DFT results

Q: What does rev-vdW-DF2 give for Sn in place of one Ti atom 2.2 Å below the Ti(0001) surface (remark: this method missed its lab check on pure metals; magnetic, but relaxed without spin; reference state: magnetic, but relaxed without spin)?
A: The segregation energy (from the like site 4.5 Å deep, negative if this site is favored) is 0.41 eV.

Task: estimate the r²SCAN result for S solute atom at an Hf lattice site near the I2 SF on (0001) of hexagonal hafnium (P63/mmc) (remark: not checked against measurements; the defect leaves one of the sites that were tried; a lower structure may be missing).
Answer: segregation energy (on the site nearest the fault plane, negative if bound) -1.127 eV

Q: What does rev-vdW-DF2 give for one Mg-for-Al substitution 2.9 Å deep in NiAl(100) with Al termination (remark: this method missed its lab check on pure metals)?
A: The segregation energy (from the like site 5.7 Å deep, negative if this site is favored) is -0.19 eV.

Task: estimate the HSE06 on r²SCAN geometries (VASP) result for H_i at the (0001) triple Shockley SF (5,3) in hexagonal silicon carbide (P63mc) (4H polytype, Zhdanov notation read towards the Si face, charge state +1) (remark: not checked against measurements; a relaxation didn't converge; uncertain by about 0.01 eV from the potential step across the fault).
Answer: segregation energy (on the lowest site near the fault's middle, negative if bound, from the side of the polar fault on which the guest's energy is lower) 0.075 eV

Q: What does PBEsol on r²SCAN geometries give for interstitial Co at the coherent twin boundary on (111) in Ge (Fd-3m) (charge +1) (remark: not checked against measurements; this method finds another magnetic state)?
A: The segregation energy (on the lowest site in the fault, negative if bound) is -0.313 eV.

Q: What does r²SCAN give for Sc substituting for Zr at the cation-centred (111) coherent twin boundary in cubic zirconium nitride (Fm-3m) (remark: not checked against measurements)?
A: The segregation energy (on the site nearest the fault plane, negative if bound) is 0.472 eV, the segregation energy (on the lowest site near the fault, negative if bound) is -0.045 eV and the change in the fault energy per 1% of sites (estimated for a dilute random solution) is 5.6 mJ/m².